DFT results

r2SCAN run on amorphous InGaZnO_x (In/Ga/Zn molar ratio 1/2/1), 13 O atoms (those within 4 Å of the defect) at an O vacancy (charge +2; the missing O was bonded to 2 In, 1 Ga and 1 Zn; nearest metals In at 2.3 Å, In at 2.5 Å, Ga at 2.5 Å, Zn at 2.5 Å and In at 3.3 Å) (remark: not checked against measurements; a learned potential made the glass; without the cell's charged background, about 0.2 eV higher per unit of positive charge) finished: site-averaged initial-state O 1s CLBE shift relative to the same sites without the defect = 0.37 eV
r2SCAN+rVV10 run on bare Mo(110), loss peak (mostly the C-H stretch of CH3 bonded to N; the higher in wavenumber of 2 such) in the infrared difference spectrum (after less before, reacting groups only, field normal to the surface, 20 cm-1 line width) of the step NMe2* + H* → HNMe2 (earlier: HNMe2 dissociates at a bond to H), 1.1 nm² cell (remark: not checked against measurements; the product may have lower forms) finished: integrated IR intensity of a single line as high as the loss peak, per cell = 66 km/mol
r2SCAN with a full core hole run on amorphous In-Zn oxide (In:Zn = 1:2), O atom (neighbours Zn at 1.93 Å (which has 4 O), Zn at 1.93 Å (4 O), Zn at 1.94 Å (4 O), In at 2.22 Å (6 O)), defect-free, quenched sample 3, 1 eV broadening, energy scale calibrated to ZnO's measured peak (remark: not checked against measurements; a learned potential made the glass) finished: peak absorption cross section at the oxygen K edge (1st peak out of 5) = 0.85 Mb, cross section at the 2nd of 5 maxima in the O K-edge NEXAFS = 0.88 Mb, photoabsorption cross-section σ at the 3rd of 5 O K-edge peaks = 0.80 Mb, O K-edge absorption cross section at the 4th of 5 peaks = 0.84 Mb, O K-edge absorption cross section at the 5th of 5 peaks = 0.46 Mb
PBE0-D3(BJ) on r2SCAN+rVV10 geometries run on amorphous GeSe network, reaction Ge-Ge + H2O → Ge-OH + H-Ge of one molecule with one Ge-Ge bond, for a typical Ge–Ge bond of 2.5 Å, with 2 Se and 2 Ge neighbors on the attacked atom and 2 Se and 2 Ge on the leaving atom, whose other bonds make angles of 92°, 99° and 144° with this bond (remark: barely checked against measurements; a learned potential made the glass; probably about 0.2 eV too low, to judge by coupled cluster on molecules) finished: E(TS) − E(free molecule) − E(empty glass) = 1.69 eV, barrier height from the molecule's lowest-energy configuration adjacent to the bond = 2.22 eV